compound, space group, system, method, remark, result
"extra lanthanum atom in a bond-switched, ordinary-density glassy SiO₂ model", -, "charge 0 e, most stable site in each amorphous cell, cell-averaged", r2SCAN, the glass is a bond-switching model, Bader charge on the La atom 2.11 e; total magnetisation 1 Bohr magnetons
A-lanthanum oxide, -, "pair made of a substitutional Si impurity at the La site and a substitutional N impurity at the O site, defect charge +2, O site with CN = 4, host d(O–La) = 2.37–2.45 Å", r2SCAN, -, Bader effective charge of an individual La atom at a distance of 4.1 Å from the defect center 2.10 e; Bader effective charge of an individual La atom at a distance of 4.2 Å from the defect center 2.12 e; Bader effective charge of an individual O atom at a distance of 4.3 Å from the defect center -1.39 e; Bader effective charge of an individual La atom at a distance of 4.8 Å from the defect center 2.11 e; Bader effective charge of an individual La atom at a distance of 5.0 Å from the defect center 2.12 e
single interstitial La atom in a-Y₂Si₂O₇, -, "charge +1 e, most stable site in each amorphous cell, cell-averaged", r2SCAN, a learned potential made the glass, Bader charge on the La atom 2.20 e; total magnetisation 0.0 Bohr magnetons
additional La atom in porous low-k organosilicate (SiCOH) containing two CH3 groups for every three Si, -, "net charge +1, mean of the cells", r2SCAN, the glass is a bond-switching model; a saddle is unconfirmed, Bader charge on the lanthanum (La) atom at the migration transition state 2.15 e; total magnetic moment at the transition state of migration 0.0 Bohr magnetons; La nearest-neighbor distance at the top of the migration barrier 2.04 Å; distortion energy of the amorphous matrix at the saddle point for migration 10.06 eV
cubic platinum dialuminide, Fm3̄m, "vacancy-mediated migration of La, Al-site substitutional–vacancy pair, vacancy also on the Al site", r2SCAN, -, QTAIM (Bader) net atomic charge of La at the saddle point 1.62 e; local magnetic moment on La in the transition state 0 Bohr magnetons; relaxation volume at the saddle point 2.5 Å³; closest La-Pt contact in the saddle-point configuration 2.86 Å; closest La-Al contact in the saddle-point configuration 3.34 Å
orthorhombic iridium monosilicide, Pnma, "vacancy-mediated migration of La, Si-site species + V_Si pair, cell setting with b < a < c", r2SCAN, -, QTAIM (Bader) net atomic charge of La at the saddle point 1.39 e; local magnetic moment on La in the transition state 0 Bohr magnetons; relaxation volume at the saddle point 14.3 Å³; closest La-Ir contact in the saddle-point configuration 2.62 Å; closest La-Si contact in the saddle-point configuration 2.97 Å